Computed values

one argon atom introduced into the amorphous TiSi structure, mean over cells, most stable site half filled in equilibrium with ideal Ar gas; PBEsol on rescaled r2SCAN geometries (remark: not checked against measurements; a site's energy may be too low, if the glass itself settled; a most stable site has a host atom moved to another place, and a lower one may have been missed; a learned potential made the glass); lg(p_gas/bar) at 25 °C: 80.9; lg(p_gas/bar) at 100 °C: 66.0; lg(p_gas/bar) at 400 °C: 39.5
one oxygen atom introduced into the amorphous Ta50C25N25 structure, over-cell mean, most stable site occupation 0.5 in equilibrium with triplet O2 treated as an ideal gas; DFT-r2SCAN (remark: not checked against measurements; a most stable site has a host atom moved to another place, and a lower one may have been missed; a learned potential made the glass); lg(p_gas/bar) at 25 °C: -126.0; lg(p_gas/bar) at 100 °C: -98.8; lg(p_gas/bar) at 400 °C: -50.6
one bromine atom introduced into the amorphous Ta36Si14N50 structure, average over structural realizations, fractional occupancy 0.5 at the lowest-energy site, at equilibrium in an ideal Br2 atmosphere; DFT-r2SCAN (remark: not checked against measurements; a most stable site has a host atom moved to another place, and a lower one may have been missed; the glass itself settled at a site, which makes this unsure; a learned potential made the glass); lg(p_gas/bar) at 25 °C: 11.6; lg(p_gas/bar) at 100 °C: 11.2; lg(p_gas/bar) at 400 °C: 10.3